{"compound": "Os", "space_group": "P6₃/mmc", "system": "free-standing (0001) nanofilm (thickness 4.97 nm), number of atomic layers: 23, T: 300 K, transport axis: [11̄00]", "method": "PBEsol + non-self-consistent spin-orbit coupling on rescaled r2SCAN geometries", "remark": "not checked against measurements", "ballistic conductance per unit width for a Fermi level shift of -0.2 eV [G₀/nm]": 71.7, "ballistic conductance per unit width for a Fermi level shift of -0.1 eV [G₀/nm]": 72.3, "ballistic conductance per unit width for a Fermi level shift of +0.1 eV [G₀/nm]": 73.5, "ballistic conductance per unit width for a Fermi level shift of +0.2 eV [G₀/nm]": 74.3}